Relaxed structures from a DFT study of the etch step (*N)2(*NH)SiF + HCl(g) → (*N)(*NH)SiClF + *NH (HCl breaking the Si-N back bond (to *N)) on β-Si3N4(0001) with 6.0 F and 6.0 NH per nm²

They can include metastable forms, forms that only their symmetry keeps from distorting, and reference structures, such as a clean host or a free molecule. Many lattices were held, and may come from another functional. Learned potentials proposed many of the starting structures, and made any amorphous part.

A slab (1 Cl, 9 F, 28 H, 60 N and 45 Si atoms), relaxed in r2SCAN+rVV10 with the first 60 atoms held:
143
Lattice="13.1581 0 0 -6.5791 11.3953 0 0 0 25" pbc="T T F"
H 10.907 0.976 6
H 6.859 1.361 6
H 1.971 1.461 6
H 4.328 4.775 6
H 0.28 5.159 6
H 8.55 5.26 6
H -2.251 8.573 6
H 6.859 8.958 6
H 1.971 9.058 6
H 4.546 1.866 6.36
H -0.657 2.727 6.36
H 9.269 3.005 6.359
H -2.033 5.664 6.36
H 5.922 6.525 6.36
H 2.689 6.803 6.359
H 4.546 9.463 6.36
H -0.657 10.323 6.36
H -3.89 10.602 6.359
N 8.772 0 7.197
Si 10.487 0.212 7.197
Si 7.731 1.379 7.197
Si 1.52 2.207 7.197
N -0.203 2.392 7.197
N 4.609 2.426 7.197
N 8.752 2.779 7.197
N 2.193 3.798 7.197
Si 3.908 4.011 7.197
Si 1.152 5.177 7.197
Si 8.099 6.006 7.197
N -1.97 6.225 7.197
N 6.376 6.191 7.197
N 2.173 6.577 7.197
N -4.386 7.597 7.197
Si -2.672 7.809 7.197
Si 7.731 8.975 7.197
Si 1.52 9.804 7.197
N -0.203 9.989 7.197
N 4.609 10.023 7.197
N -4.406 10.375 7.197
N 4.386 0 8.649
N 10.985 1.02 8.649
N 1.97 1.372 8.649
N 6.783 1.406 8.649
Si 5.059 1.591 8.649
Si -1.152 2.42 8.649
Si 9.251 3.586 8.649
N -2.193 3.799 8.649
N 4.406 4.818 8.649
N 0.203 5.205 8.649
N 8.549 5.171 8.649
Si -1.52 5.389 8.649
Si 5.427 6.218 8.649
Si 2.672 7.384 8.649
N 4.386 7.597 8.649
N -2.173 8.617 8.649
N 1.97 8.969 8.649
N 6.782 9.003 8.649
Si 5.059 9.188 8.649
Si -1.152 10.017 8.649
Si -3.908 11.183 8.649
N 8.773 0.019 10.108
Si 10.495 0.215 10.1
Si 7.734 1.402 10.098
Si 1.503 2.203 10.088
N -0.221 2.395 10.107
N 4.635 2.427 10.099
N 8.772 2.796 10.11
N 2.184 3.794 10.146
Si 3.902 3.999 10.103
Si 1.159 5.187 10.103
Si 8.084 5.988 10.1
N 6.35 6.149 10.117
N -1.96 6.21 10.101
N 2.179 6.596 10.1
N 8.767 7.576 10.106
Si -2.675 7.794 10.087
Si 7.744 8.964 10.085
Si 1.518 9.826 10.083
N -0.21 9.979 10.101
N 4.625 10.022 10.1
N -4.379 10.348 10.081
N 2.085 1.313 11.4
N 6.782 1.41 11.546
N 8.588 5.179 11.54
Si 2.704 7.441 11.529
N -2.208 8.616 11.531
N 2.021 9.021 11.518
N 6.801 8.976 11.53
Si -3.87 11.14 11.537
N 10.974 1.026 11.555
Si 5.056 1.59 11.57
Si -1.12 2.396 11.608
Si 9.276 3.591 11.582
N 4.298 4.825 11.576
N 0.219 5.221 11.563
Si -1.509 5.396 11.573
Si 5.4 6.179 11.584
N 4.414 7.606 11.641
Si 5.091 9.196 11.561
Si -1.14 9.98 11.573
N -2.149 3.792 11.7
N -2.157 11.37 11.69
H 2.377 1.918 12.156
N 4.458 2.482 12.92
N 6.433 6.119 12.946
N -2.017 6.288 12.935
N 2.191 6.628 12.924
N -0.125 9.901 12.948
N 4.618 10.101 12.939
N -4.449 10.314 12.925
Si 10.449 0.229 12.994
H -0.008 1.098 13.035
Si 7.722 1.364 12.985
N -0.106 2.114 12.984
N 8.72 2.733 12.954
Si 3.763 4.03 13.026
Si 1.124 5.353 13.015
Si 8.122 5.997 12.983
Si -2.714 7.823 12.973
Si 7.726 8.939 12.976
Si 1.561 9.812 12.975
N 8.756 0.005 13.124
N 8.756 7.584 13.132
N 2.042 3.929 13.379
H 4.41 1.918 13.763
H 9.21 2.969 13.811
H -2.019 5.755 13.798
H 5.963 6.278 13.83
H 2.635 6.92 13.786
H 4.661 9.579 13.807
H -0.593 10.143 13.814
H -3.925 10.53 13.765
Si 1.016 2.749 14.096
F 6.739 1.351 14.239
F 0.148 5.559 14.248
F -2.254 8.675 14.243
F 6.763 8.939 14.248
F 10.893 1.013 14.303
F 4.342 4.838 14.277
F 8.614 5.189 14.265
F 2.086 9.013 14.254
Cl 2.146 1.291 14.991
F 0.249 3.328 15.352

A slab (1 Cl, 9 F, 28 H, 60 N and 45 Si atoms), relaxed in r2SCAN+rVV10 with the first 60 atoms held:
143
Lattice="13.1581 0 0 -6.5791 11.3953 0 0 0 25" pbc="T T F"
H 10.907 0.976 6
H 6.859 1.361 6
H 1.971 1.461 6
H 4.328 4.775 6
H 0.28 5.159 6
H 8.55 5.26 6
H -2.251 8.573 6
H 6.859 8.958 6
H 1.971 9.058 6
H 4.546 1.866 6.36
H -0.657 2.727 6.36
H 9.268 3.005 6.359
H -2.033 5.664 6.36
H 5.922 6.525 6.36
H 2.69 6.803 6.359
H 4.546 9.463 6.36
H -0.657 10.323 6.36
H -3.89 10.602 6.359
N 8.772 0 7.197
Si 10.487 0.212 7.197
Si 7.731 1.378 7.197
Si 1.52 2.207 7.197
N -0.203 2.392 7.197
N 4.609 2.426 7.197
N 8.752 2.779 7.197
N 2.193 3.798 7.197
Si 3.908 4.011 7.197
Si 1.152 5.177 7.197
Si 8.099 6.006 7.197
N -1.97 6.225 7.197
N 6.376 6.19 7.197
N 2.173 6.577 7.197
N -4.386 7.597 7.197
Si -2.672 7.809 7.197
Si 7.731 8.975 7.197
Si 1.52 9.804 7.197
N -0.203 9.989 7.197
N 4.609 10.023 7.197
N -4.406 10.375 7.197
N 4.386 0 8.649
N 10.985 1.02 8.649
N 1.97 1.372 8.649
N 6.782 1.406 8.649
Si 5.059 1.591 8.649
Si -1.152 2.42 8.649
Si 9.251 3.586 8.649
N -2.193 3.798 8.649
N 4.406 4.818 8.649
N 0.203 5.205 8.649
N 8.549 5.171 8.649
Si -1.52 5.39 8.649
Si 5.427 6.218 8.649
Si 2.672 7.384 8.649
N 4.386 7.597 8.649
N -2.173 8.617 8.649
N 1.97 8.969 8.649
N 6.782 9.003 8.649
Si 5.059 9.188 8.649
Si -1.152 10.017 8.649
Si -3.908 11.183 8.649
N 8.78 0.013 10.111
Si 10.501 0.214 10.105
Si 7.737 1.392 10.093
Si 1.508 2.203 10.094
N -0.215 2.39 10.118
N 4.632 2.424 10.099
N 8.762 2.791 10.103
N 2.188 3.793 10.141
Si 3.904 3.999 10.1
Si 1.159 5.185 10.098
Si 8.083 5.994 10.098
N -1.962 6.212 10.098
N 6.351 6.156 10.113
N 2.179 6.592 10.098
N 8.767 7.582 10.105
Si -2.675 7.794 10.087
Si 7.741 8.969 10.087
Si 1.516 9.821 10.086
N -0.213 9.983 10.102
N 4.627 10.021 10.104
N -4.394 10.363 10.086
N 2.042 1.33 11.446
N 6.786 1.389 11.539
N 0.212 5.206 11.545
N 8.574 5.18 11.537
Si 2.691 7.428 11.537
N -2.207 8.613 11.531
N 2.009 9.01 11.522
N 6.797 8.965 11.531
N 10.981 1.027 11.566
Si 5.067 1.585 11.563
Si -1.117 2.41 11.609
Si 9.261 3.592 11.568
N 4.313 4.825 11.568
Si -1.515 5.387 11.564
Si 5.402 6.184 11.579
N 4.404 7.599 11.645
Si 5.088 9.186 11.562
Si -1.153 9.986 11.571
Si -3.892 11.152 11.55
N -2.177 3.792 11.655
N -2.173 11.378 11.681
H 2.45 1.948 12.139
N 4.507 2.486 12.917
N 8.709 2.731 12.943
N 6.429 6.125 12.946
N -2.007 6.282 12.932
N 2.162 6.602 12.923
N -0.137 9.914 12.946
N 4.603 10.078 12.942
N -4.429 10.281 12.919
Si 10.449 0.204 12.983
Si 7.723 1.355 12.98
Si 3.806 4.028 13.019
Si 1.121 5.295 12.994
Si 8.117 5.993 12.983
Si -2.712 7.816 12.972
Si 7.726 8.926 12.976
Si 1.547 9.805 12.976
N -0.246 2.373 13.114
N 8.758 7.572 13.137
N 2.178 11.39 13.122
N 2.089 3.893 13.331
H 4.463 1.925 13.761
H -0.989 2.198 13.797
H 9.119 3.039 13.818
H -1.983 5.758 13.799
H 5.961 6.315 13.825
H 2.602 6.887 13.789
H 4.642 9.552 13.808
H -0.606 10.138 13.816
H -3.917 10.505 13.762
Si 1.098 2.723 14.09
F 6.75 1.347 14.242
F 0.154 5.443 14.245
F -2.247 8.658 14.247
F 6.762 8.924 14.247
F 10.88 0.993 14.311
F 4.359 4.839 14.278
F 8.608 5.171 14.261
F 2.059 9.001 14.256
Cl 2.27 1.239 14.9
F 0.446 3.216 15.455
